{"formula": "In3GaAl3N7", "sg": "Cm", "case": "neutral Ga-on-Al antisite (site 3 of 3), 42-atom cell", "xc": "HSE06", "average outward relaxation of the first-neighbor shell around the defect [Å]": 0.052, "max. displacement of host atoms [Å]": 0.053}
{"formula": "Mn2Fe9Co5", "sg": "P4/mmm", "case": "neutral Co vacancy (site 3 of 3), 32-atom cell", "xc": "r2SCAN", "average outward relaxation of the first-neighbor shell around the defect [Å]": -0.084, "max. displacement of host atoms [Å]": 0.085}
{"formula": "ZrPdF₆", "sg": "#148", "case": "point defect V_{Pd}⁰, 32-atom simulation cell", "xc": "PBEsol", "average outward relaxation of the first-neighbor shell around the defect [Å]": 0.201, "max. displacement of host atoms [Å]": 0.644}
{"formula": "SnZnCu₂SeTe₃", "sg": "#8", "case": "point defect V_{Sn}⁰, 32-atom simulation cell", "xc": "r2SCAN", "average outward relaxation of the first-neighbor shell around the defect [Å]": -0.182, "max. displacement of host atoms [Å]": 0.235}
{"formula": "NiIr₃B₃", "sg": "#148", "case": "point defect V_{Ni}⁰, 28-atom simulation cell", "xc": "r2SCAN", "average outward relaxation of the first-neighbor shell around the defect [Å]": 0.002, "max. displacement of host atoms [Å]": 0.086}
{"formula": "SnPdZr", "sg": "#194", "case": "point defect V_{Sn}⁰, 36-atom simulation cell", "xc": "r2SCAN", "average outward relaxation of the first-neighbor shell around the defect [Å]": -0.034, "max. displacement of host atoms [Å]": 0.368}
{"formula": "PtNiCu2", "sg": "P4/mmm", "case": "neutral Ni vacancy, 32-atom cell", "xc": "r2SCAN", "average outward relaxation of the first-neighbor shell around the defect [Å]": -0.015, "max. displacement of host atoms [Å]": 0.021}
{"formula": "SnPtNb₁₄", "sg": "#65", "case": "point defect Sn_{Nb}⁰ (site 5 of 6), 32-atom simulation cell", "xc": "r2SCAN", "average outward relaxation of the first-neighbor shell around the defect [Å]": 0.034, "max. displacement of host atoms [Å]": 0.136}
{"formula": "LiBH4", "sg": "Ama2", "case": "neutral Li vacancy, 48-atom cell", "xc": "PBEsol", "average outward relaxation of the first-neighbor shell around the defect [Å]": 0.041, "max. displacement of host atoms [Å]": 0.465}
{"formula": "Ga₂CuIr₂FeHf₂", "sg": "#115", "case": "point defect Ga_{Cu}⁰, 32-atom simulation cell", "xc": "r2SCAN", "average outward relaxation of the first-neighbor shell around the defect [Å]": 0.047, "max. displacement of host atoms [Å]": 0.058}
{"formula": "Ga₂PdPt₃Y₂", "sg": "#156", "case": "point defect V_{Pt}⁰ (next to 3 Ga, 4 Pt and 4 Y), 32-atom simulation cell", "xc": "r2SCAN", "average outward relaxation of the first-neighbor shell around the defect [Å]": -0.013, "max. displacement of host atoms [Å]": 0.138}
{"formula": "calcite-type FeBO3", "sg": "R-3c", "case": "neutral B-on-Fe antisite, 40-atom cell", "xc": "PBEsol", "average outward relaxation of the first-neighbor shell around the defect [Å]": -0.072, "max. displacement of host atoms [Å]": 0.339}
{"formula": "BiMgK", "sg": "#129", "case": "point defect V_{K}⁰, 24-atom simulation cell", "xc": "r2SCAN", "average outward relaxation of the first-neighbor shell around the defect [Å]": -0.025, "max. displacement of host atoms [Å]": 0.120}
{"formula": "In4AsSb3", "sg": "Pm", "case": "neutral Sb vacancy (site 1 of 3), 32-atom cell", "xc": "r2SCAN", "average outward relaxation of the first-neighbor shell around the defect [Å]": -0.277, "max. displacement of host atoms [Å]": 0.983}
{"formula": "Ge₅Si", "sg": "#5", "case": "point defect V_{Si}⁰, 48-atom simulation cell", "xc": "r2SCAN", "average outward relaxation of the first-neighbor shell around the defect [Å]": 0.189, "max. displacement of host atoms [Å]": 0.815}
{"formula": "Ti₃ZrC₃N", "sg": "#160", "case": "point defect V_{Zr}⁰, 32-atom simulation cell", "xc": "r2SCAN", "average outward relaxation of the first-neighbor shell around the defect [Å]": 0.080, "max. displacement of host atoms [Å]": 0.110}